DFT results

r2SCAN on r2SCAN+rVV10 geometries predicts that an N atom (in C2H5N; bonded to 2 C, and to 2 Ir of the surface) of the adsorbed product of the step NMe2* → MeN=CH2* + H* (earlier: NMe2 is adsorbed alone) on bare (111)-oriented iridium surface (adsorbed at an areal density of 0.98/nm²) (remark: the product may have lower forms) has a Bader charge on N in the ground state of -1.02 e, a Bader charge of N with the core hole (hole charge included) of -1.09 e and a Bader electron gain ΔN of the adsorbate in response to core ionization (overestimates the transferred charge) of 0.83.
r2SCAN on r2SCAN+rVV10 geometries predicts that a surface N atom (bonded to 3 Ga, and to N of the adsorbate; 0.1 Å below the adsorbate-free surface's top heavy atom) beside intact adsorbed N2O on pristine GaN(10-10) (adsorbed at an areal density of 1.01/nm²) has a Bader charge on N in the ground state of -1.09 e and a Bader charge of N with the core hole (hole charge included) of -0.99 e.
r2SCAN on r2SCAN+rVV10 geometries gives an N atom (bonded to 2 C and Zr; one of 2 alike) of intact adsorbed Zr(NMe2)4 on dehydrated amorphous SiO2 surface exposing strained silicon atoms and bearing 1.4 free OH groups per square nanometer (adsorbed at an areal density of 0.69/nm²) (remark: one small patch, and a learned potential made the glass; the surface is metastable, as it has a lower form) a Bader charge on N in the ground state of -1.30 e, a Bader charge of N with the core hole (hole charge included) of -1.21 e and a Bader electron gain ΔN of the adsorbate in response to core ionization (overestimates the transferred charge) of 0.14.
r2SCAN meta-GGA gives a Be dopant on an Al site paired with an interstitial H atom in AlN (charge 0, atom: N with 1 Be at 1.72 Å and 3 Al at 1.89 Å, 1.7 Å from the defect) a ground-state Bader charge of N of -2.40 e and a Δq_Bader(N) relative to the pristine bulk of 0.00 e.